reduced-density amorphous InGaZnO4 (ρ = 5.24 g cm⁻³), O atom (bonded to 1 In, 2 Ga and 1 Zn; 3.29 Å from the defect) at interstitial H (charge +1; as a hydroxyl; nearest metals In at 2.6 Å, Zn at 2.6 Å, Ga at 2.7 Å, In at 2.8 Å and Zn at 2.8 Å) / HSE06 on r2SCAN geometries (remark: such values missed their lab check; a learned potential made the glass) / electric quadrupole coupling constant C_Q of the O-17 nucleus: 5.14 MHz